Calculated properties

When In2AlP3 in I-4m2 is calculated with HSE, the lattice thermal conductivity along a at 300 K by the Boltzmann equation in HSE06 is 40.34 W/(m K), the lattice thermal conductivity along b at 300 K by the Boltzmann equation in HSE06 is 40.34 W/(m K), the lattice thermal conductivity along c at 300 K by the Boltzmann equation in HSE06 is 28.46 W/(m K), the free path beyond which half of the heat is carried at 300 K by the Boltzmann equation in HSE06 is 593.1 nm, the mean lattice thermal conductivity with one isotope of each element at 300 K by the Boltzmann equation in HSE06 is 36.48 W/(m K) and the share of the heat-carrying phonons' scattering that is by four-phonon collisions at 300 K by the Boltzmann equation in HSE06 is 10.7 %.